Simulation summary

Crystal	Symmetry	System	Functional	Remark	Result
gas-phase reaction InH2(NH2) → InH(NH2) + H	-	-	ωB97M(2)//PBE0-D3(BJ)	not checked against measurements	bond dissociation enthalpy at 298 K 303.7 kJ/mol
bare Ru(0001) versus amorphous SiO2 with 4.1 OH per nm²	-	initial uptake of tricarbonyl(1,3-cyclohexadiene)ruthenium after the inhibitor butanal (100 Pa; a full layer wherever it stays), precursor at 10 Pa	transition-state theory on optB88-vdW//r2SCAN+rVV10 (no better than guessing on published processes)	r2SCAN+rVV10 missed its lab check on sticking probabilities; first steps on ideal surfaces, not a film's selectivity; one patch of a glass that a learned potential made; the limits are for a further step that takes 1 s or no time; the slab has a lower form; this approach missed its lab check on selectivity; uptake on Ru(0001) may be too high; uptake on SiO2 may be too low	lower limit of log10 of the uptake rate on Ru(0001) over that on SiO2 (150 °C) -10.1; lower limit of log10 of the uptake rate on Ru(0001) over that on SiO2 (250 °C) -8.6; lower limit of log10 of the uptake rate on Ru(0001) over that on SiO2 (350 °C) -7.6; upper limit of log10 of the uptake rate on Ru(0001) over that on SiO2 (150 °C) -1.6; upper limit of log10 of the uptake rate on Ru(0001) over that on SiO2 (250 °C) -0.2; upper limit of log10 of the uptake rate on Ru(0001) over that on SiO2 (350 °C) -0.7
organosilicate glass (SiCOH) with one methyl group to each Si (modelled as Si22C22O33H66)	-	reaction Si-CH3 + HCl → Si-Cl + CH4 of one molecule with one Si-CH3 bond, at one 1.84 Å bond picked as typical, with the attacked Si bonded to 3 O and 1 C, and the leaving C to 3 H and 1 Si at angles of 110°, 111° and 112° to the bond	r2SCAN+rVV10	this method missed its lab check on reaction energies; the glass is a bond-switching model	free energy of reaction (each gas at 1 bar, with the by-product removed to the gas, 25 °C) -1.05 eV; free energy of reaction (each gas at 1 bar, with the by-product removed to the gas, 400 °C) -1.03 eV; free energy of reaction (each gas at 1 bar, with the by-product removed to the gas, 900 °C) -0.96 eV
Si substituting for Al at the RuAl(110)/Ta-terminated WC-type TaN(0001) coincidence interface	-	one solute atom per 1.51 nm², matched at 6:10 surface cells, rotated by 24.7°, TaN strained by 1.6% and -0.5%	r2SCAN meta-GGA	not checked against measurements; an idealized interface, with no sites tried inside the TaN	segregation energy from a substitutional site in bulk RuAl (negative if bound) (most stable site) -0.23 eV
amorphous In-Ga-Zn-O (In:Ga:Zn = 3:1:2)	-	O atom (bonded to 3 In and 1 Zn; to 2 In and 1 Zn without the defect; 3.79 Å from the defect) at interstitial H (charge -1; as a hydroxyl; nearest metals Ga at 2.5 Å, In at 2.8 Å, Zn at 2.8 Å, Zn at 3.2 Å and Ga at 3.3 Å)	HSE06 on r2SCAN geometries	such values missed their lab check; a learned potential made the glass; it may ionize in a larger cell; metals trap two of the electrons, and in HSE06 such forms are almost never as stable as charge +1	quadrupole coupling C_Q of ¹⁷O 2.91 MHz
gaseous W(CO)5(NH3)⁺	-	doublet, cation of: amminepentacarbonyltungsten	ωB97X-D3(BJ)	-	Hirshfeld charge on the W atom 0.17 e; least positive Hirshfeld charge on one carbonyl ligand 0.09 e; most positive Hirshfeld charge on one carbonyl ligand 0.10 e; Hirshfeld charge on the ammine ligand 0.35 e; Hirshfeld spin population on the W atom 0.65; lowest Hirshfeld spin population on one carbonyl ligand 0.05
GaF3(01-12), fivefold site	-	vacancy left by removing a top Ga atom (originally bonded to 5 F) and 3 F, 2.01 nm² cell	RPBE//r2SCAN+rVV10	not checked against measurements	change in energy once the other metal atoms can change sites -0.38 eV
H-elimination step SiH3N(C(CH3)(NCH3))(CH3)(ad) → SiH2N(C(CH3)(NCH3))(CH3)(ad) + H(ad) on Ru(0001)	-	-	optB88-vdW//rev-vdW-DF2	the same calculation in rev-vdW-DF2 missed its lab check; it probably has a faster way to split; no saddle, as the path falls straight to the products; a reactant or product has no intact minimum	energy of the proposed path's top relative to the gas-phase reactant -3.11 eV
elementary step CH3CHCH2* → CH3CCH2* + H* on β-Mo2N(001) (Mo/N termination)	-	-	harmonic transition-state theory on r2SCAN+rVV10//rev-vdW-DF2	the same calculation in rev-vdW-DF2 missed its lab check on barriers	log10 of the forward rate constant in s⁻¹ (200 °C) 8.9; log10 of the forward rate constant in s⁻¹ (300 °C) 9.7; log10 of the forward rate constant in s⁻¹ (400 °C) 10.2; log10 of the backward rate constant in s⁻¹ (300 °C, per site at unit coverages) 7.6; log10 of the reaction probability per collision from the gas (300 °C) 0.0
low-density amorphous InGaZnO4 (4.75 g/cm³)	-	Zn atom (bonded to 4 O; 2.49 Å from the defect) at interstitial H (charge -1; as a hydroxyl; nearest metals Zn at 2.5 Å, In at 2.7 Å, In at 2.7 Å, Ga at 2.9 Å and Ga at 3.6 Å)	r2SCAN meta-GGA	not checked against measurements; a learned potential made the glass; it may ionize in a larger cell; metals trap two of the electrons, and in HSE06 such forms are almost never as stable as charge +1; without the cell's charged background, about 0.2 eV higher per unit of positive charge; with the core hole its sign may differ	initial-state Zn 1s binding-energy shift (relative to its element's mean in the defect-free film) -0.27 eV; initial-state Zn 1s binding-energy shift (relative to the same atom without the defect) -0.09 eV
4-layer stack of H-MoTe2 in AbA BcB CaC AcA stacking	-	sites lettered from the bottom, anions in capitals	rev-vdW-DF2	not checked against measurements	spacing between the facing atomic planes of layers 1 and 2 (from the bottom) 3.439 Å; spacing between the facing atomic planes of layers 2 and 3 (from the bottom) 3.442 Å; spacing between the facing atomic planes of layers 3 and 4 (from the bottom) 3.400 Å
β-silicon nitride	-	Al substituting for Si, charge -1	r2SCAN meta-GGA	such values missed their lab check	initial-state N 1s binding-energy shift from the perfect crystal (mean over 4 atoms 1.8 Å from the defect's centre) -1.40 eV; initial-state N 1s binding-energy shift from the perfect crystal (one atom 3.1 Å from the defect's centre) -0.45 eV; initial-state N 1s binding-energy shift from the perfect crystal (one atom 3.3 Å from the defect's centre) -0.49 eV; initial-state N 1s binding-energy shift from the perfect crystal (one atom 3.4 Å from the defect's centre) -0.46 eV
methyl-terminated amorphous SiO2 with residual OH (2.8 Si-CH3 and 1.4 OH per nm²), a model of SiOCH	-	inhibitor layer of butylphosphonic acid (bound by BuPO3H2 + OH* → PC4H10O3* + H2O), 1.45 nm² cell	optB88-vdW//r2SCAN+rVV10	r2SCAN+rVV10 missed its lab check on layers' densities and losses; another form might fill its gaps; one patch of a glass that a learned potential made; the slab may have a lower form	saturation coverage (until sites run out or further molecules gain over 0.6 eV less than the first) 0.7 molecules per nm²
NH2NH adsorbed on Hf/N-terminated HfN(100)	-	-	optB88-vdW//rev-vdW-DF2	the same calculation in rev-vdW-DF2 missed its lab check; the program warned about an electronic state	formation energy (against NH3(g) and H2(g)) -0.06 eV
gas-phase reaction SiHMe(OEt)2 → SiH(OEt)2 + Me	-	-	ωB97M(2)//PBE0-D3(BJ)	-	bond dissociation enthalpy at 298 K 403.7 kJ/mol
ordered Hf0.5Zr0.5O2	No. 2	Ti substituting for Zr, an ordered alloy, with the pure elements as reservoirs	rev-vdW-DF2 with HSE06 band edges	not checked against measurements	formation energy with Fermi level in mid gap 1.58 eV; most stable charge with Fermi level in mid gap 0.00 e
wurtzite-structure ZnO with 8.33% of its cation sites occupied by Sr	-	stress-free, one quasi-random Zn44Sr4O48 cell	r2SCAN meta-GGA	the same calculation in r2SCAN+rVV10 missed its lab check	optical permittivity perpendicular to c 4.22; optical permittivity along c 4.27
[Cr(NH3)4(H2O)2]³⁺(aq)	-	octahedral, quartet	B3LYP-D4/C-PCM with 12 explicit outer waters	-	mean bond length from Cr to ammonia 2.075 Å; mean bond length from Cr to water 2.026 Å; number of hydrogen bonds donated to the outer waters 13; number of hydrogen bonds accepted from the outer waters 1
pseudomorphic Cu overlayer on Ag(111)	-	-	r2SCAN+rVV10	this method missed its lab check on wetting	energy per atom to add monolayer 1 from the unstrained bulk metal (negative if it wets) 0.58 eV; energy per atom to add monolayer 2 from the unstrained bulk metal 0.22 eV; energy per atom to add monolayer 3 from the unstrained bulk metal 0.23 eV; change in surface energy from the first monolayer, against the bulk metal 1.29 J/m²; binding energy per atom of the first monolayer against free atoms (positive if bound) 3.56 eV; energy per atom to bury the first monolayer under the substrate's top layer -0.26 eV
Si–O bond cleavage in Si(OSiH3)2(OH)-OSiH3 (SiO2 cluster model) by HF2⁻ and NH4⁺ in aqueous solution	-	3 further explicit waters, etchant at 1 mol/L, its parts already together, associative path	ωB97M-V/C-PCM//B3LYP-D4	this method missed its lab check	Gibbs energy of the product complex relative to the separated reactants (25 °C) 25.0 kJ/mol
isolated neutral B–As diatomic system	-	lowest electronic state found, spin-unrestricted	scalar-relativistic r2SCAN	spin-contaminated, so the true ground state's may differ	net number of unpaired spins (0.1 Å apart) 0.00
bilayer of WSSe (S-W-Se from the bottom) on MoSSe (Se-Mo-S from the bottom) in AbA AcA stacking	-	sites lettered from the bottom, anions in capitals, strained to a common lattice	HSE06-D3(BJ) on r2SCAN+rVV10 geometries	not checked against measurements; sensitive to the layer spacing, which this method didn't relax	energy relative to AbA BaB stacking 117.96 meV per unit cell
gaseous Ir(EtCp)(CO)	-	name: carbonyl(ethylcyclopentadienyl)iridium	ωB97X-D3(BJ)	a ground state's spin is unsure	Hirshfeld charge on the Ir atom 0.02 e; Hirshfeld charge on the ethylcyclopentadienyl ligand 0.05 e; Hirshfeld charge on the carbonyl ligand -0.08 e; Hirshfeld spin population on the Ir atom 1.39; Hirshfeld spin population on the ethylcyclopentadienyl ligand 0.40; Hirshfeld spin population on the carbonyl ligand 0.21
gas-phase ion-pair formation e⁻ + NEt → C2H5⁻ + N⁺ + e⁻	-	parent molecule: ethylnitrene	B2GP-PLYP-D3(BJ)//ωB97X-D3(BJ)	not checked against measurements	thermochemical threshold energy at 0 K 17.88 eV